## La2InGe2 [Pbam]
r²SCAN results
La 5d partial density of states at the Fermi level per eV per La atom: 0.50
La 4f partial density of states at the Fermi level per eV per La atom: 0.067
In 5s partial density of states at the Fermi level per eV per In atom: 0.086
In 5p partial density of states at the Fermi level per eV per In atom: 0.24
Ge 4s partial density of states at the Fermi level per eV per Ge atom: 0.030
Ge 4p partial density of states at the Fermi level per eV per Ge atom: 0.14

## orthorhombic AuRh₅Hf₂ [Pbam]
r²SCAN results
Hf 5d partial density of states at the Fermi level per eV per Hf atom: 0.30
Rh 4d partial density of states at the Fermi level per eV per Rh atom: 0.80
Au 5d partial density of states at the Fermi level per eV per Au atom: 0.20

## PtCrTiO6 [P42nm]
r²SCAN results
Pt 5d partial density of states at the Fermi level per eV per Pt atom: 0.022
Cr 3d partial density of states at the Fermi level per eV per Cr atom: 0.13
Ti 3d partial density of states at the Fermi level per eV per Ti atom: 0.010
O 2p partial density of states at the Fermi level per eV per O atom: 0.019

## orthorhombic Ta₂Eu₂O₇ [Cmcm]
r²SCAN results
Eu 5d partial density of states at the Fermi level per eV per Eu atom: 0.028
Eu 4f partial density of states at the Fermi level per eV per Eu atom: 1.93
Ta 5d partial density of states at the Fermi level per eV per Ta atom: 0.36
O 2p partial density of states at the Fermi level per eV per O atom: 0.028